1. SbMe3 adsorbed on α-cristobalite SiO2(101) with 4.9 single silanols per nm², coverage 0.61 per nm², intact: r²SCAN+rVV10 adsorbate net charge from Bader analysis 0.08 e, adsorbate-induced shift of the vacuum level -0.30 eV
2. amorphous InGaZnO4 (cooled at 270 K/ps), O atom (bonded to 2 Ga and 1 Zn; 1.97 Å from the defect) at interstitial H (charge -1; as a hydroxyl; nearest metals Zn at 2.4 Å, Ga at 2.4 Å, Ga at 2.5 Å, In at 2.7 Å and Zn at 2.7 Å): LAK on r²SCAN geometries (remark: such values missed their lab check; a learned potential made the glass; the structure isn't a minimum in HSE06; it may ionize in a larger cell; metals trap two of the electrons, and in HSE06 such forms are almost never as stable as charge +1) NQCC C_Q for ¹⁷O 4.69 MHz